hexagonal B2BiRh3 in P-6m2, #187 | r2SCAN+rVV10 | ΔE_f: -0.3 eV atom⁻¹
hexagonal Pt2SiZn in P6_3/mmc, #194 | r2SCAN | V/N: 15 Å³ per atom